First-principles data

- BH₃ on Ru(0001) with 5.9 preadsorbed Cl atoms per nm², in-plane cell area 1.02 nm²: rev-vdW-DF2 shortest bond from adsorbate B to surface Ru 2.21 Å, shortest bond from adsorbate H to surface Ru 1.74 Å, longest B-H bond length within the adsorbate 1.38 Å